monoclinic Co2Al9(101)/orthorhombic KCuO2(110) by r²SCAN+rVV10 → shortest interatomic distance across the interface 1.71 angstrom, interface dipole potential 1.50 eV
Fm-3m Al(110) on P-1 Mg2V2O7(001), fit 3 by r²SCAN+rVV10 → shortest interatomic distance across the interface 1.76 angstrom, interface dipole potential -0.225 eV
rutile IrO2(100)/orthorhombic CaSO4(100) by r²SCAN+rVV10 → shortest interatomic distance across the interface 2.16 angstrom, interface dipole potential 0.556 eV
Fm-3m DyH2(111) on P4/nmm CaHCl(001) by r²SCAN+rVV10 → shortest interatomic distance across the interface 2.81 angstrom, interface dipole potential 0.344 eV
Fm-3m Ag(100) on I-4 InPS4(100) by r²SCAN+rVV10 → shortest interatomic distance across the interface 2.60 angstrom, interface dipole potential -1.36 eV
P63/mmc Zr(10-10) on P4/nmm WO3(001) by r²SCAN+rVV10 → shortest interatomic distance across the interface 2.09 angstrom, interface dipole potential -2.13 eV
I4/mcm Zr2Ni(110) on Fm-3m Be2C(111) by r²SCAN+rVV10 → shortest interatomic distance across the interface 2.42 angstrom, interface dipole potential 0.203 eV
monoclinic MoO2(100)/monoclinic ZrSe3(001), coincidence cell 2 by r²SCAN+rVV10 → shortest interatomic distance across the interface 2.83 angstrom, interface dipole potential -0.725 eV
P63/mmc Zn(0001) on Fm-3m Ar(111) by r²SCAN+rVV10 → shortest interatomic distance across the interface 3.73 angstrom, interface dipole potential 0.195 eV
hexagonal MoC(10-10)/tetragonal BaTiO3(100) by r²SCAN+rVV10 → shortest interatomic distance across the interface 2.09 angstrom, interface dipole potential 0.0424 eV
fcc Ag(111)/orthorhombic SrCO3(001), coincidence cell 2 by r²SCAN+rVV10 → shortest interatomic distance across the interface 2.60 angstrom, interface dipole potential 1.34 eV
P-3m1 TiTe2(0001) on R-3m Bi2Te3(0001) by r²SCAN+rVV10 → shortest interatomic distance across the interface 3.65 angstrom
tetragonal Fe2B(101)/cubic ZnSe(110) by r²SCAN+rVV10 → shortest interatomic distance across the interface 2.08 angstrom, interface dipole potential -0.345 eV
Fm-3m Al(110) on Fm-3m KBr(110), fit 3 by r²SCAN+rVV10 → shortest interatomic distance across the interface 2.79 angstrom, interface dipole potential 1.34 eV
hexagonal NbB2(0001)/cubic SrTiO3(100) by r²SCAN+rVV10 → shortest interatomic distance across the interface 2.16 angstrom, interface dipole potential 0.623 eV
Pbcn Mo2C(010) on Pm-3m CsCl(110) by r²SCAN+rVV10 → shortest interatomic distance across the interface 2.59 angstrom, interface dipole potential 2.83 eV
tetragonal YSi2(001)/tetragonal Si3Ge(110) [diamond structure (100)] by r²SCAN+rVV10 → shortest interatomic distance across the interface 2.43 angstrom, interface dipole potential -0.190 eV
cubic Nb3Ge(111)/hexagonal InN(0001)A by r²SCAN+rVV10 → shortest interatomic distance across the interface 1.98 angstrom, interface dipole potential 0.688 eV
cubic PdCu3(110)/cubic CdTe(110) by r²SCAN+rVV10 → shortest interatomic distance across the interface 2.62 angstrom, interface dipole potential 0.0853 eV
β-WP2(111)/cubic BeS(110) by r²SCAN+rVV10 → shortest interatomic distance across the interface 2.14 angstrom, interface dipole potential 0.00249 eV
cubic TiN(100)/monoclinic Cu2SiSe3(010) by r²SCAN+rVV10 → shortest interatomic distance across the interface 2.10 angstrom, interface dipole potential -2.03 eV
cubic Mo3Ge(111)/orthorhombic SrZnO2(001) by r²SCAN+rVV10 → shortest interatomic distance across the interface 1.94 angstrom, interface dipole potential 0.445 eV
wurtz-stannite Cu2ZnSiS4(010)/post-perovskite CaPtO3(010) by r²SCAN+rVV10 → shortest interatomic distance across the interface 3.06 angstrom, interface dipole potential 1.42 eV
Pbcn Mo2C(101) on Pbam PbZrO3(011) by r²SCAN+rVV10 → shortest interatomic distance across the interface 1.95 angstrom, interface dipole potential -0.0860 eV